First-principles data

Mo (Im-3m), jump of one solute Nb atom into a neighboring Mo vacancy, 2.73 Å jump with fractional vector 0.5, 0.5, 0.5 by RPBE + a wind-force scattering model (remark: the same calculation in r2SCAN missed its lab check; its sign is often wrong in transition metals) → electron-wind coefficient K, the wind's effective charge times the resistivity (negative if pushed along the electron flow) (current along the jump) 82 μΩ cm